MgAgAs-type PtTiGe, -3% (110) biaxial strain
functional: PBEsol
remark: without LO-TO splitting
top optical phonon: 274 cm⁻¹

Ag2CaBaTe2F2 (No. 99), lattice fixed to that of BaSrAg2Te2F2
functional: PBEsol
remark: without LO-TO splitting
top optical phonon: 239 cm⁻¹

Sr3SSe2 (No. 164)
functional: PET-OMAD-S (machine-learned potential)
remark: without LO-TO splitting
top optical phonon: 232 cm⁻¹

Pd2Rb3KH4 (No. 38), uniaxial [010] strain of -0.8%
functional: HSE06
remark: without LO-TO splitting
top optical phonon: 1643 cm⁻¹

CoSc4 (No. 87), +1% (100) biaxial strain
functional: PBEsol
remark: without LO-TO splitting
top optical phonon: 239 cm⁻¹

La4S2TeSeH4 (No. 12), +2.4% (001) biaxial strain
functional: r2SCAN
remark: without LO-TO splitting
top optical phonon: 1060 cm⁻¹

HfCd2O4 (No. 12)
functional: HSE06
remark: doubtful: two programs disagree under PBEsol; without LO-TO splitting
top optical phonon: 691 cm⁻¹

IrPbCsH6 (No. 156), lattice fixed to that of RbPbIrH6
functional: r2SCAN
remark: without LO-TO splitting
top optical phonon: 2102 cm⁻¹